First-principles data

* the reaction SiCl3F* → SiCl3* + F* on Ru/Si-terminated CsCl-type RuSi(110): optB88-vdW//rev-vdW-DF2 (remark: not checked against measurements) ΔE_rxn (species adsorbed separately) -0.70 eV
* Si-rich a-SiN:H with 13 at.% H (Si52N56H16 model), reaction Si-H + HF → Si-F + H2 of one molecule with one Si-H bond, cleavage of one typical 1.47 Å bond between the attacked Si (bonded to 1 H, 3 N) and H (bonded to 1 Si): rev-vdW-DF2 on r²SCAN+rVV10 geometries (remark: the same calculation in r2SCAN+rVV10 missed its lab check on reaction energies; the glass is a bond-switching model) overall reaction energy from the separated molecule and glass to the reacted glass and gaseous by-product (negative if exothermic) -1.23 eV
* α-cristobalite SiO2(101) with 4.9 single silanols per nm², reaction O-Hf(MeCp)2(OMe)* + H → O-Hf(MeCp)2* + MeOH (ligand's removal by a hydrogen atom; following O-H* + Hf(MeCp)2Me(OMe) → O-Hf(MeCp)2(OMe)* + CH4; the grafted Hf is bonded to one O of the surface), 1.63 nm² cell: ωB97M-V//r²SCAN+rVV10 (remark: not checked against measurements) reaction energy ΔE, separated reactants → separated products 0.02 eV
* Si(100)-(2×1), with one I on each dimer atom, etch step (*Si)2(*SiI)SiI + I(g) → (*Si)2SiI2 + *SiI• (I• breaking the Si-Si dimer bond), 1.18 nm² cell: HSE06-D3(BJ)//r²SCAN+rVV10 (remark: not checked against measurements; a ligand bridges two atoms, which the equation doesn't show; includes the strain of a crowded layer; its electronic state is in doubt; without the halogen atom's spin-orbit coupling) reaction energy from the separated reactants to the product 0.74 eV